formula	symmetry	theory	remark	formation energy [eV per atom]
orthorhombic Sc5Cr intermetallic	#65	DFT-LDA	not the ground state; doubtful: it includes the strain energy of another functional's geometry	0.23
cubic NbTiMn4 intermetallic	#216	r2SCAN meta-GGA	doubtful	-0.04